HfO<sub>5</sub>Y<sub>2</sub> in C2/c by r²SCAN => static dielectric constant 18
Mg2Al3CrS8 in R-3m by r2SCAN and HSE06 => static dielectric constant 10
barite-type rubidium perchlorate by r²SCAN => static dielectric constant 5
Ca<sub>2</sub>NbO<sub>6</sub>V in P2<sub>1</sub>/c by r2SCAN+U and HSE06 => static dielectric constant 27
rubidium tetraperoxotantalate (Rb<sub>3</sub>Ta(O<sub>2</sub>)<sub>4</sub>) in I-42m by r²SCAN => static dielectric constant 8
AgAlO<sub>8</sub>Si<sub>3</sub> in P-1 by r²SCAN => static dielectric constant 6
V4Co5As5 in I-4 by r²SCAN => static dielectric constant 34
Ta(NH3)3F5 in P21/c by r2SCAN and r2SCAN+rVV10 => static dielectric constant 5
InO<sub>12</sub>P<sub>3</sub>Zr<sub>2</sub> in R-3c by r²SCAN => static dielectric constant 25
SiP2O7 in P63/m by r²SCAN => static dielectric constant 6
AgAsO3 in C2/m by r²SCAN => static dielectric constant 11
Sr7Sn(BO3)6 in R-3 by r²SCAN => static dielectric constant 11
sulvanite Cu<sub>3</sub>S<sub>4</sub>V by r²SCAN => static dielectric constant 7
CdSb-type zinc monoantimonide by r²SCAN => static dielectric constant 27
BeCN<sub>2</sub> in I-42d by r²SCAN => static dielectric constant 7
AgS<sub>4</sub>YZr in Imma by r²SCAN => static dielectric constant 21
β-bismuth(I) iodide in C2/m by r2SCAN and r2SCAN+rVV10 => static dielectric constant 17
hexagonal GaInO<sub>3</sub> in P6<sub>3</sub>/mmc by r²SCAN => static dielectric constant 12
TiMnIrSi in F-43m by r²SCAN => static dielectric constant 49
F<sub>6</sub>MgRh in R-3 by PBEsol+U => static dielectric constant 6
scandium orthoniobate (ScNbO<sub>4</sub>) in C2/c by r²SCAN => static dielectric constant 28
La2O2(CN2) in P63/mmc by r²SCAN => static dielectric constant 13
Gd<sub>7</sub>O<sub>12</sub>Y in I2<sub>1</sub>2<sub>1</sub>2<sub>1</sub> by r2SCAN and HSE06 => static dielectric constant 14
Li<sub>9</sub>NS<sub>3</sub> in Pm-3m by r²SCAN => static dielectric constant 11